{"compound": "Sr2Au3Ga", "space_group": "Pmm2", "method": "r2SCAN meta-GGA", "remark": "without LO-TO splitting", "highest zone-center phonon [cm⁻¹]": 190}
{"compound": "ZrRu6Si4", "space_group": "P-6m2", "method": "r2SCAN meta-GGA", "remark": "without LO-TO splitting", "highest zone-center phonon [cm⁻¹]": 419}
{"compound": "pyrite-type PtP2", "space_group": "Pa-3", "method": "r2SCAN meta-GGA", "remark": "without LO-TO splitting", "highest zone-center phonon [cm⁻¹]": 506}
{"compound": "Al8P5Sb3", "space_group": "Pm", "system": "fixed Ga8P5Sb3 cell", "method": "r2SCAN meta-GGA", "remark": "without LO-TO splitting", "highest zone-center phonon [cm⁻¹]": 454}
{"compound": "Na2LiSbSe4", "space_group": "I-4", "method": "r2SCAN meta-GGA", "remark": "without LO-TO splitting", "highest zone-center phonon [cm⁻¹]": 374}
{"compound": "Ti2Pt2NiCuAl2", "space_group": "P-4m2", "system": "at 5 GPa", "method": "PET-OMat-S (machine-learned potential)", "remark": "without LO-TO splitting", "highest zone-center phonon [cm⁻¹]": 333}
{"compound": "LiCuAl2Te4", "space_group": "I-4", "method": "DFT-LDA", "remark": "without LO-TO splitting", "highest zone-center phonon [cm⁻¹]": 372}
{"compound": "Ba2AgP", "space_group": "R-3m", "method": "DFT (PBEsol)", "remark": "without LO-TO splitting", "highest zone-center phonon [cm⁻¹]": 198}
{"compound": "Pt2ZrTiS4Se4", "space_group": "C2/m", "method": "rVV10", "remark": "without LO-TO splitting", "highest zone-center phonon [cm⁻¹]": 300}
{"compound": "Hf2Pt2ZnHg", "space_group": "C2/m", "system": "+1.6% biaxial strain in the (001) plane", "method": "r2SCAN meta-GGA", "remark": "without LO-TO splitting", "highest zone-center phonon [cm⁻¹]": 205}
{"compound": "Li2RbPS4", "space_group": "I-42m", "method": "PET-OMat-S (machine-learned potential)", "remark": "without LO-TO splitting", "highest zone-center phonon [cm⁻¹]": 518}
{"compound": "monoclinic AlNbO4", "space_group": "C2/m", "method": "r2SCAN meta-GGA", "remark": "without LO-TO splitting", "highest zone-center phonon [cm⁻¹]": 935}